DFT results

- CuAg4 [#12]: r2SCAN states at the Fermi level 0.27 per eV per atom
- Ba2NiAuN [#123]: r2SCAN states at the Fermi level 0.44 per eV per atom